{"compound": "CdK2SiTe4", "space_group": "I-42m", "method": "HLE17", "CBM effective mass [m_0]": 0.44}
{"compound": "O3-NaCoO2", "space_group": "R-3m", "method": "DFT (PBEsol)", "CBM effective mass [m_0]": 1.06}
{"compound": "H4K3Pd2Rb", "space_group": "Amm2", "method": "rev-vdW-DF2", "CBM effective mass [m_0]": 0.31}
{"compound": "Ba2S4SrZn", "space_group": "Cmmm", "method": "DFT (PBEsol)", "CBM effective mass [m_0]": 0.22}
{"compound": "Cl6Fr2KTl3", "space_group": "Amm2", "method": "r2SCAN+rVV10", "remark": "doubtful: this method may have relaxed the cell to another structure than the given one", "CBM effective mass [m_0]": 0.67}
{"compound": "H2BiSbS4", "space_group": "Cm", "method": "rVV10", "CBM effective mass [m_0]": 0.37}
{"compound": "BaAu2SnTe2Se2", "space_group": "C2", "method": "rSCAN", "CBM effective mass [m_0]": 0.41}
{"compound": "Be2ZnCdS4", "space_group": "Pm", "method": "vdW-DF-cx", "CBM effective mass [m_0]": 0.29}
{"compound": "half-Heusler CoGeV", "method": "LAK", "CBM effective mass [m_0]": 0.49}
{"compound": "BiInLu2O6", "space_group": "R3", "method": "rev-vdW-DF2", "CBM effective mass [m_0]": 0.92}
{"compound": "ordered AlTe0.75S0.25", "space_group": "Cm", "method": "rVV10", "CBM effective mass [m_0]": 0.30}
{"compound": "BiLi2O4Tl", "space_group": "I-42m", "method": "r2SCAN meta-GGA", "CBM effective mass [m_0]": 0.85}
{"compound": "CdPO2Cl", "space_group": "P21/m", "method": "DFT (PBEsol)", "CBM effective mass [m_0]": 1.27}
{"compound": "Mg8SSeTe6", "space_group": "Pm", "method": "TPSS", "CBM effective mass [m_0]": 0.20}
{"compound": "AlLaLuO6Y", "space_group": "R3", "method": "r2SCAN meta-GGA", "remark": "doubtful: two programs disagree under PBEsol", "CBM effective mass [m_0]": 1.41}
{"compound": "RbSbSn", "space_group": "R3m", "method": "r2SCAN meta-GGA", "CBM effective mass [m_0]": 0.09}
{"compound": "O6Ta2Zn", "space_group": "C2/m", "method": "DFT (PBEsol)", "CBM effective mass [m_0]": 0.89}
{"compound": "InAl5N4P2", "space_group": "R3", "method": "r2SCAN meta-GGA", "CBM effective mass [m_0]": 0.27}
{"compound": "CdGeNa2SSe3", "space_group": "Cm", "method": "DFT-LDA", "CBM effective mass [m_0]": 0.40}
{"compound": "O2Pd", "space_group": "P-3m1", "method": "LDA (VWN)", "CBM effective mass [m_0]": 0.73}
{"compound": "CaHgF4", "space_group": "P4/mmm", "system": "1 + 1 superlattice", "method": "r2SCAN meta-GGA", "CBM effective mass [m_0]": 0.52}
{"compound": "AlCa2O6Ta", "space_group": "R-3", "method": "r2SCAN meta-GGA", "CBM effective mass [m_0]": 1.32}
{"compound": "AlBr3Cs2F3Na", "space_group": "Fmm2", "method": "MS0", "CBM effective mass [m_0]": 0.49}
{"compound": "ordered Cd0.2Zn0.8S", "space_group": "R3m", "method": "DFT (PBEsol)", "CBM effective mass [m_0]": 0.16}